Calculations on rhombohedral Li2TiMoO6 (#146) (at the lattice parameters of Li2SnMoO6) with GGA-PBE yield a lowest optical phonon at the zone centre (negative if imaginary) of 144.0 cm⁻¹, a mean electronic relative permittivity of 5.603, a long-wavelength refractive index (mean over directions) of 2.367 and a birefringence (extraordinary less ordinary index) of -0.152.

With DFT-LDA, we obtain for orthorhombic InGaPAs (#25) ((001) in-plane biaxial strain of -0.75%) a lowest optical phonon at the zone centre (negative if imaginary) of 63.86 cm⁻¹.

With PET-OMat-S (machine-learned potential), we obtain for La3Ti3Al2C2 (P4mm) a lowest optical phonon at the zone centre (negative if imaginary) of -39.16 cm⁻¹.

With MACE-MPA-0 (machine-learned potential), we obtain for orthorhombic Ag5BiS4 (#36) a lowest optical phonon at the zone centre (negative if imaginary) of 13.46 cm⁻¹.

With GGA-PBEsol, we obtain for L10 NiCu (P4/mmm) a lowest optical phonon at the zone centre (negative if imaginary) of 200.2 cm⁻¹.

With SevenNet-0 (machine-learned potential), we obtain for rhombohedral NaLiTaNbO6 (#146) a lowest optical phonon at the zone centre (negative if imaginary) of 116.2 cm⁻¹.

Calculations on Si2C3 (I-4m2) (+2.4% uniaxial strain along [001]) with GGA-PBEsol yield a lowest optical phonon at the zone centre (negative if imaginary) of 219.3 cm⁻¹.

Calculations on tetragonal sodium disilicate (#123) with GGA-PBE yield a lowest optical phonon at the zone centre (negative if imaginary) of 73.82 cm⁻¹.

Calculations on trigonal ordered Hg0.5Zn0.5S (#156) (at the lattice parameters of HgZnSe2) with Stillinger-Weber (force field) yield a lowest optical phonon at the zone centre (negative if imaginary) of 77.94 cm⁻¹.

With DFT-LDA, we obtain for hexagonal CrNbS4 (#187) (remark: doubtful) a lowest optical phonon at the zone centre (negative if imaginary) of 35.64 cm⁻¹.

Calculations on orthorhombic ordered Hf0.5Zr0.5O2 (#65) (+3% axial strain in the [001] direction) with GGA-PBE yield a lowest optical phonon at the zone centre (negative if imaginary) of 96.55 cm⁻¹, a mean electronic relative permittivity of 4.928 and a long-wavelength refractive index (mean over directions) of 2.220.

With GFN1-xTB (tight binding), we obtain for rhombohedral B2NP (#160) ((11-20) biaxial strain, ε_∥ = +1.6%, ε_⊥ = 0) a lowest optical phonon at the zone centre (negative if imaginary) of 284.5 cm⁻¹.

Calculations on tetragonal Pb2CuTeO6 (#87) with SevenNet-0 (machine-learned potential) yield a lowest optical phonon at the zone centre (negative if imaginary) of -77.08 cm⁻¹.

Calculations on monoclinic Mn4GaAlP4 (#12) with SevenNet-0 (machine-learned potential) (remark: doubtful: it relaxed to a cell whose proportions differ from the given one's by over 8%) yield a lowest optical phonon at the zone centre (negative if imaginary) of 45.47 cm⁻¹.

Calculations on LiSbSe2 (Cm) with MACE-MPA-0+D3(BJ) (machine-learned potential) yield a lowest optical phonon at the zone centre (negative if imaginary) of 57.94 cm⁻¹.

Calculations on In2ScTiO6 (I4/m) with MACE-MPA-0 (machine-learned potential) yield a lowest optical phonon at the zone centre (negative if imaginary) of -207.5 cm⁻¹.